Simulation summary

Y2Co2Al (Immm)
functional: r2SCAN
calculated bandgap: 0.00 eV

rock salt TlI
functional: r2SCAN
calculated bandgap: 2.47 eV
observed: TlI (Cmcm): band gap 2.8 eV